Simulation summary

1. melt-quenched amorphous InGaZnO4 (quench rate 3 K/ps), In atom (neighbours O at 2.07, 2.07, 2.11, 2.22 and 2.27 Å; nearest metal Zn at 3.18 Å; 3.2 Å from the defect) at interstitial H (charge 0; as H on metal; nearest metals Zn at 1.7 Å, Zn at 1.7 Å, Ga at 2.8 Å, In at 3.1 Å and In at 3.2 Å): r²SCAN (remark: a learned potential made the glass; the structure isn't a minimum in HSE06; this method's Ga and In couplings were 30 to 70% too small in two measured radicals; the isotropic part lacks core polarization; this form is never the stable one in HSE06) isotropic ¹¹⁵In hyperfine coupling -54.1 MHz, principal ¹¹⁵In hyperfine value (smallest in size) -52.0 MHz, principal ¹¹⁵In hyperfine value (middle in size) -54.5 MHz, principal ¹¹⁵In hyperfine value (largest in size) -55.8 MHz